Simulation summary

Compound	Space group	Functional	Mean interband ε2 from 800 to 2500 nm
iron cobalt nickel nitride (Fe2CoNiN)	P4/mmm	r2SCAN meta-GGA	29
Hf2NiN	Cmcm	r2SCAN meta-GGA	30
nickel cobalt selenide (NiCo2Se6)	C2/m	r2SCAN+rVV10	23
Zr-Ti-Ga compound ZrTi2Ga	P4/mmm	r2SCAN meta-GGA	51
Pd-Pt-Cu-In compound PdPtCuIn	Pmmm	r2SCAN meta-GGA	46
Ta4AlC3 MAX phase	-	r2SCAN meta-GGA	21
palladium lead telluride (Pd3Pb2Te2)	Pmmn	r2SCAN meta-GGA	26
Hf3NiRh2Ga2Al	Amm2	r2SCAN meta-GGA	24
Ba2CuGa2	C2/m	r2SCAN meta-GGA	30
Pd-Cu-Al compound Pd12CuAl3	P4/mmm	r2SCAN meta-GGA	50
Rh6Zn5Ge	Cmmm	r2SCAN meta-GGA	16
yttrium vanadium silicide (YVSi)	P4/nmm	r2SCAN meta-GGA	21